Simulation summary

Task: estimate the r2SCAN+SOC result for AuSnSb (P3m1) (at 3 GPa).
Answer: density of states within about 0.2 eV of the Fermi level 0.405 states/eV per atom and mean Fermi velocity 11.38 10⁵ m/s